Simulation summary

* Mg2Mn2Ta2O9 (P-3c1): r2SCAN+U magnetization M 0.00 μB per atom
* Cs2LiLaBi2 (Ibam): r2SCAN density 5.12 g/cc, energy relative to competing phases 45 meV atom⁻¹, crystal binding energy relative to isolated atoms 2.68 eV/atom
* Cs3Bi2F9 (R-3m): r2SCAN+rVV10 magnetization M 0.00 μB per atom
* Ta4B3C2 (Cmcm): PBE theoretical band-gap energy 0.00 eV
* InAlS3 (P61): HSEsol mean atomic volume 23.1 Å^3/atom
* BaSn2P2 (R-3m): r2SCAN magnetization M 0.00 μB per atom
* OsSbTe (P21/c), no spin: PBE mean atomic volume 23.0 Å^3/atom
* EuPt3In (R-3m): PBE E_form -0.70 eV/atom
* PtCdPb (Pnma): r2SCAN elastic shear modulus 24 GPa, Young's modulus E 65 GPa
* Pb6SiO8 (F-43m): DD-r2SCANH with spin-orbit coupling theoretical band-gap energy 3.73 eV
* KFeO2 (P3121): HSE06 magnetization M 0.00 μB per atom
* KNa5Bi2 (R3m): HSE06 theoretical band-gap energy 0.14 eV